Calculated properties

With r2SCAN, we obtain for a Si dangling bond (backed by three Si, a centre of the Pb family) with N in place of the Si near the interface of Si<sub>4</sub>O<sub>5</sub>N<sub>2</sub>/Si(001) interface (distance from interface 1 into the Si: 0.9 Å) (remark: one site in one model; not checked against measurements) a passivation reaction energy (negative if exothermic) exchanging atoms with N2 molecules and Si (Fermi level at mid-gap of Si) of -1.34 eV. With r2SCAN, we obtain for a Si dangling bond (backed by three C) with N in place of the Si near the interface of Al2O3 on 4H-SiC(0001) (0.9 Å into the 4H-SiC from interface 1, the Si face, (0001), of 4H-SiC against Al2O3) (remark: one site in one model; not checked against measurements) a passivation reaction energy (negative if exothermic) exchanging atoms with N2 molecules and Si (Fermi level at mid-gap of 4H-SiC) of 3.03 eV.